CdSnS3 (R-3), Bi substituting for Cd, 1 in 6 | DFT-PBE | theoretical largest eigenvalue gap in the neighborhood of the Fermi level 0.593 eV | theoretical energy separation between the highest filled and lowest empty states 0.000 eV
Nb4TaC4N (Amm2) | DFT-r2SCAN (remark: doubtful: it includes the strain energy of another functional's geometry) | formation energy per atom -0.5 eV per atom
VCoNiSi3 (R3m) | MACE-MPA-0 (machine-learned potential) | C44 62.26 GPa
WMo2Si6 (C222) | PET-OMAD-S+D3(BJ) (machine-learned potential) | formation energy per atom -0.6 eV per atom
(10-10)-oriented BaCP2 surface (R-3m), 6.0 Å film | HSE06@PBE | conduction band minimum below the vacuum level 3.3 eV
Ga2SeS (R3m), sheet, 2 layers | r2SCAN+D3(BJ) (remark: doubtful) | valence band maximum below the vacuum level 6.2 eV
TaW2HfSe8 (P-6m2), substitutional P on the Se site (site 2 of 4), 4.17% P | PBE+D3(BJ) | N(E) within ~0.4 eV of E_F 0.346 states/eV per atom
Al3InN4 (P-43m) | optB88-vdW | mean atomic volume 12 Å^3/atom
CoCu (C2/m), (100) surface, 4.1 Å film | DFT-PBE | vacuum work function 4.8 eV
diamond-cubic Ge (Fd-3m), Si substituting for Ge, 1 in 54 | DFT (LDA) | theoretical energy separation between the highest filled and lowest empty states 0.071 eV
VS2 (R-3m), ultrathin sheet, 2 layers | PBE+D3(BJ) | mean NN distance 2.333 Å | vertical distance between the top and bottom atoms 8.809 Å | mean layer spacing 5.846 Å
In2AlP2Sb (Imm2) | DFT-PBEsol | a-axis length 4.191 Å | b lattice parameter 4.235 Å | c lattice constant 17.87 Å | crystal density 4.610 g/cc | mean NN distance 2.527 Å | minimum atomic pair distance r_min 2.433 Å
Cd3HgS2Se2 (Pm), Ga substituting for Hg, 1 in 4 | DFT-PBE (remark: doubtful) | ΔE_sub -0.5 eV
CuZnS2 (Pmc21) | PW91 | N(E) within ~0.2 eV of E_F 0.668 states/eV per atom
In2PAs (I-42d) | DFT-PBE | incompressibility 54 GPa
In2GaAl5N8 (P3m1), neutral Al monovacancy (site 4 of 5), 48-atom cell, from the pure elements | DFT-PBE | formation enthalpy 8.1 eV